First-principles data

According to r²SCAN+rVV10, wurtzite AlN doped with 16.7% Sc on the cation sites, with the dopants aligned in continuous columns along the c axis (stress-free, Al40Sc8N48 cell, lowest unconstrained path found for polarization reversal in 48 formula units) (remark: not checked against measurements) has a barrier height for polarization switching of 81.7 meV per formula unit.